OH-terminated amorphous SiO₂ (4.1 OH nm⁻²), tricarbonyl(trimethylenemethane)ruthenium adsorbed on a full inhibitor layer of (dimethylamino)trimethylsilane (bound by SiMe3(NMe2) + H* → SiC3H9* + C2H7N; 2.8 per nm²), 1.45 nm² surface unit cell by transition-state theory on HSE06-D3(BJ)//r2SCAN+rVV10 (remark: not checked against measurements; one patch of a glass that a learned potential made; the slab has a lower form; with estimated vibrations) -> decadic logarithm of the molecular desorption rate constant in s⁻¹ at 150 °C 12.1